Computed values

| formula | case | theory | remark | Bader atomic charge Q of the attacked zirconium centre [e] | net atomic charge of the leaving O from Bader analysis [e] | Bader charge of the molecule-derived attacking H [e] | net Bader charge on the transferring H [e] |
|---|---|---|---|---|---|---|---|
| Zr2Al2O7 in the amorphous state | reaction Zr-O + H2 → Zr-H + H-O of one molecule with one Zr-O bond, at one 2.16 Å bond picked as typical, with the attacked Zr bonded to 6 O, and the leaving O to 1 Al and 2 Zr at angles of 117° and 125° to the bond, with the molecule beside it, before it reacts | r²SCAN+rVV10 | a learned potential made the glass | 2.69 | -1.49 | 0.02 | -0.02 |